Computed values

With HSE06 on r2SCAN geometries, we obtain for an O atom (bonded to 1 Ga and 2 Zn; 3.93 Å from the defect) at an O vacancy with one H 2.9 Å away (charge -1; as H on metal; the missing O was bonded to 1 Ga and 2 Zn; the metals nearest to the vacant site are Ga at 1.5 Å, Zn at 1.7 Å, Zn at 1.8 Å, Zn at 2.7 Å and Ga at 3.3 Å) in amorphous In-Ga-Zn oxide (In:Ga:Zn = 1:3:6) (remark: such values missed their lab check; a learned potential made the glass; metals trap two of the electrons, and in HSE06 such forms are almost never as stable as charge +1) a nuclear quadrupole coupling constant C_Q of ¹⁷O of 5.80 MHz.
With r2SCAN, we obtain for an O atom (bonded to 3 Ga at 1.85 to 1.91 Å) in amorphous oxide of Ga and Zn in the atomic ratio 5:1 (pristine, quenched model 8) (remark: such values missed their lab check; a learned potential made the glass) a nuclear quadrupole coupling constant C_Q of ¹⁷O of 6.38 MHz and an EFG asymmetry parameter η of 0.34.
Calculations on an O atom (bonded to 2 In and 1 Zn; 3.86 Å from the defect) at interstitial H (charge -1; as a hydroxyl; nearest metals In at 2.4 Å, In at 2.7 Å, In at 2.8 Å, In at 2.8 Å and Zn at 3.2 Å) in amorphous oxide of In and Zn in the atomic ratio 5:1 with LAK on r2SCAN geometries (remark: such values missed their lab check; a learned potential made the glass; it may ionize in a larger cell; metals trap two of the electrons, and in HSE06 such forms are almost never as stable as charge +1; includes a lasting rearrangement of the glass) yield a nuclear quadrupole coupling constant C_Q of ¹⁷O of 2.18 MHz.
With r2SCAN, we obtain for an O atom (bonded to 3 In and 2 Zn at 2.06 to 2.44 Å) in amorphous oxide of In and Zn in the atomic ratio 1:2 (pristine, quenched model 7) (remark: such values missed their lab check; a learned potential made the glass) a nuclear quadrupole coupling constant C_Q of ¹⁷O of 1.23 MHz and an EFG asymmetry parameter η of 0.23.
Calculations on an O atom (bonded to 2 In, 1 Ga and 1 Zn; 3.68 Å from the defect) at interstitial H (charge +1; as a hydroxyl; nearest metals Zn at 2.3 Å, Zn at 2.5 Å, Zn at 2.8 Å, Ga at 3.1 Å and Zn at 3.1 Å) in amorphous In-Ga-Zn oxide (In:Ga:Zn = 3:1:2) with LAK on r2SCAN geometries (remark: such values missed their lab check; a learned potential made the glass) yield a nuclear quadrupole coupling constant C_Q of ¹⁷O of -2.62 MHz.
Calculations on an O atom (bonded to 2 In, 1 Ga and 1 Zn at 1.91 to 2.40 Å) in In-Ga-Zn oxide (amorphous, 3:2:1 metal atomic ratio) (pristine, quenched model 3) with HSE06 on r2SCAN geometries (remark: such values missed their lab check; a learned potential made the glass) yield a nuclear quadrupole coupling constant C_Q of ¹⁷O of 4.65 MHz.
With r2SCAN, we obtain for an O atom (bonded to 1 In and 2 Ga; 2.56 Å from the defect) at interstitial H (charge -1; as H on metal; nearest metals Ga at 1.6 Å, In at 2.1 Å, Ga at 3.0 Å, Ga at 3.1 Å and Ga at 3.4 Å) in amorphous oxide of In and Ga in the atomic ratio 2:1 (remark: such values missed their lab check; a learned potential made the glass; usually not the lowest form at this charge) a nuclear quadrupole coupling constant C_Q of ¹⁷O of 4.59 MHz and an EFG asymmetry parameter η of 0.80.
Calculations on an O atom (bonded to 1 In, 1 Ga and 1 Zn; 3.32 Å from the defect) at an O vacancy (charge 0; the missing O was bonded to 2 In and 2 Ga; nearest metals Ga at 1.8 Å, In at 1.9 Å, Ga at 2.4 Å, In at 2.6 Å and Ga at 3.4 Å) in amorphous InGaZnO4 of low density (5.53 g/cm³) with r2SCAN (remark: such values missed their lab check; a learned potential made the glass) yield a nuclear quadrupole coupling constant C_Q of ¹⁷O of 5.33 MHz and an EFG asymmetry parameter η of 0.43.